Computed values

crystal  space group  case  method  remark  a_iso(¹⁷O) [MHz]  ¹⁷O dipolar hyperfine coupling T (A∥ = a_iso + 2T) [MHz]  electric quadrupole interaction constant eQV_zz/h of O-17 [MHz]  η  N↑ − N↓ in the atom's Voronoi cell [electrons]  s-orbital spin population in the atom's PAW sphere [electrons]
monoclinic HfO2  P21/c  Sc on Hf's site next to Si on Hf's site, charge -2, spin 1/2, about C1 symmetry, nucleus: O with 1 Si at 1.66 Å, 1 Hf at 2.07 Å and 1 Sc at 2.19 Å, 1.66 Å from the atom with the most spin  HSE  -  -50.4  -9.36  -3.15  0.30  0.055  0.006
monoclinic ZrO₂  #14  Si-Ta pair (Si_Zr–Ta_Zr), charge 0, spin 1/2, about C1 symmetry, nucleus: O with 1 Si at 1.67 Å and 2 Zr at 2.12 to 2.20 Å, 1.67 Å from the atom with the most spin  HSE  this charge is never the stable one  -47.9  -9.17  -2.90  0.58  0.054  0.005